Simulation summary

## orthorhombic TiMoNiRu5 [Pmm2, orthorhombic]
r²SCAN results
reflectance at 589 nm: 70.00 %
193 nm refractive index: 0.847

## monoclinic Zn3Cd5Se4Te4 [Cm, monoclinic]
PET-OMat-S (machine-learned potential) results
remark: without LO-TO splitting
top zone-centre optical mode: 190 cm⁻¹